Calculated properties

We ran r2SCAN and r2SCAN+rVV10 on wurtzite MgSe (P6<sub>3</sub>mc, hexagonal) and found that its highest polar LO phonon frequency is 347 1/cm.